Calculated properties

According to SCAN, KYSn2O6 (Amm2) (started as Cm) has a formation energy of -2.36 eV per atom.
According to PBE, Lu2ScAlO6 (#148) (R-3-ordered, unlike-pair fraction 64%) (remark: doubtful: it includes the strain energy of another functional's geometry) has a formation energy of -3.29 eV per atom.
According to PET-OMat-S (machine-learned potential), Rb2TaCl6 (#225) has a formation energy of -1.82 eV per atom. In the lab, Rb2TaCl6 (phase not stated) shows a formation enthalpy of -1.922 eV/atom (single crystal, 298 K).
According to PBE, magnesium silicon phosphide (#166) has a formation energy of -0.19 eV per atom.